Simulation summary

CaRu2SiAs in I4mm by r2SCAN meta-GGA => Re εr at 633 nm wavelength 6.5, ε″(633 nm) 18
tetragonal La2Rh4SbSn3 in P-4m2 by r2SCAN meta-GGA => Re εr at 633 nm wavelength -0.34, ε″(633 nm) 13
hexagonal Bi3PdZr5 in P6_3/mcm by r2SCAN meta-GGA => Re εr at 633 nm wavelength 2.1, ε″(633 nm) 18
hexagonal CdEuSn in P6_3mc by r2SCAN meta-GGA => Re εr at 633 nm wavelength 22, ε″(633 nm) 32